Ta2MoCN2 (Pm) | HSE06 | computed band gap E$_g$: 0.00 eV
RhNiZn$_2$ (#139) | HSE06 | computed band gap E$_g$: 0.00 eV
CsLi2Cl2I (P21/m) | vdW-DF-cx | computed band gap E$_g$: 4.92 eV
CsRbH$_4$P$_2$ (#6) | HSE06 | computed band gap E$_g$: 2.91 eV